Simulation summary

Ga1 In2 O6 Sc1 in R3, +2% uniaxial strain along [1-100], other dimensions held
functional: LDA
electron effective mass m*: 0.28 m_0

LiCaAlF6 in P-31c, -1.5% biaxial strain in the (0001) plane
functional: LDA
electron effective mass m*: 0.57 m_0

Be2 Hg3 S8 Zn3 in P3m1
functional: GGA-PBE
electron effective mass m*: 0.13 m_0

Hf3GeO8 in Cmmm
functional: GGA-PBEsol
remark: doubtful
electron effective mass m*: 0.75 m_0

ordered Ge0.25Si0.75 in P2/m, +1% uniaxial strain along [100]
functional: GGA-PBE
remark: doubtful: the gap is so narrow that the bands may be inverted
electron effective mass m*: 0.24 m_0

zincblende ScN
functional: GGA-PBEsol
remark: doubtful
electron effective mass m*: 0.81 m_0

ordered MoS0.75Te1.25 in Cm, -3.6% uniaxial strain along [010]
functional: r2SCAN+rVV10
electron effective mass m*: 0.60 m_0

B1 PbS
functional: r²SCAN
electron effective mass m*: 0.17 m_0
expt.: electron mass 0.16 m_e (halite)

N4 Sn3 in P31c
functional: r²SCAN
electron effective mass m*: 0.12 m_0

O6 Sn1 Sr2 Zr1 in I4/m, +2.25% biaxial strain in the (001) plane
functional: r²SCAN
electron effective mass m*: 0.52 m_0

Hf2 O6 Pb1 Sr1 in Fm-3m, on the lattice of SrCaHf2O6
functional: GGA-PBEsol
electron effective mass m*: 0.36 m_0

As1 Ga2 In2 P3 in R3m, +3% uniaxial strain along [0001], other dimensions held
functional: r²SCAN
electron effective mass m*: 0.05 m_0

ZnTe in P63mc, +1.5% uniaxial strain along [11-20]
functional: GLLB-SC
electron effective mass m*: 0.11 m_0
expt.: unstrained ZnTe (cubic (Td), F-43m): electron mass 0.12 m_e (single crystal)

Ni1 O6 V2, two-dimensional structure, +1% biaxial strain in its plane
functional: PBEsol+U
electron effective mass m*: 1.11 m_0

In1 O3 Sc1 in R3c
functional: GGA-PBEsol
electron effective mass m*: 0.39 m_0

BaPbOS in R3m, -1% uniaxial strain along [0001]
functional: GGA-PBE
electron effective mass m*: 0.30 m_0